WS2 (space group P63/mmc), 2H polytype, in tension along [0001], other stresses relaxed
functional: r2SCAN+rVV10
gap between the layers (at 10% tensile strain): 3.731 Å
gap between the layers (at 12.5% tensile strain): 3.888 Å